{"compound": "SiO2 on fully strained Si0.75Ge0.25(001) (a∥ = a_Si)", "system": "Si dangling bond (backed by two Si and one Ge, a centre of the Pb family) near the interface, 0.9 Å into the Si0.75Ge0.25 from interface 1, total charge +1, reaction: Si-H → bare Si + H on a nearby anion", "method": "DFT-r2SCAN", "remark": "one path at one site in one model; the same calculation in HSE06 missed its lab check", "energy of the final state relative to the neutral passivated site alone and a hole at the valence edge of Si0.75Ge0.25 [eV]": 2.13}